Simulation summary

Crystal	Case	Theory	Remark	Result
diamond-cubic Ge	Bi-N pair (Bi_Ge–N_Ge), at the measured lattice, charge 0	r²SCAN	such values missed their lab check; one k-point can split like atoms by about 0.3 eV	initial-state Ge 2p binding-energy shift from the perfect crystal (mean over 3 atoms 2.5 Å from the defect's centre) 0.50 eV; initial-state Ge 2p binding-energy shift from the perfect crystal (mean over 3 atoms 3.6 Å from the defect's centre) -0.13 eV; initial-state Ge 2p binding-energy shift from the perfect crystal (mean over 6 atoms 3.9 Å from the defect's centre) 0.14 eV; initial-state Ge 2p binding-energy shift from the perfect crystal (mean over 3 atoms 4.6 Å from the defect's centre) -0.11 eV
zinc blende SiGe	B-Sb pair (B_Si–Sb_Si), an ordered alloy, charge 0	r²SCAN	such values missed their lab check; one k-point can split like atoms by about 0.3 eV	initial-state Ge 2p binding-energy shift from the perfect crystal (one atom 1.4 Å from the defect's centre) 0.24 eV; initial-state Ge 2p binding-energy shift from the perfect crystal (mean over 2 atoms 2.9 Å from the defect's centre) -0.07 eV; initial-state Ge 2p binding-energy shift from the perfect crystal (mean over 2 atoms 3.3 Å from the defect's centre) 0.29 eV; initial-state Ge 2p binding-energy shift from the perfect crystal (one atom 3.9 Å from the defect's centre) -0.12 eV; initial-state Si 2p binding-energy shift from the perfect crystal (mean over 2 atoms 4.3 Å from the defect's centre) -0.08 eV; initial-state Ge 2p binding-energy shift from the perfect crystal (one atom 4.4 Å from the defect's centre) 0.36 eV